With the study of a defect (r²SCAN+rVV10, against HSE06's band edges), we obtain for interstitial H in anti-CdCl2-type Cs2O (R-3m) a ΔHf of the defect at EF = E_VBM + Eg/2 in its most favorable growth limit of -0.26 eV.
Calculations on Li on Zn's site in CdZn3Se4 (P-43m) with the study of a defect (r²SCAN, against HSE06's band edges, with one trapped carrier's self-interaction removed) yield a ΔHf of the defect at EF = E_VBM + Eg/2 in its most favorable growth limit of 0.08 eV.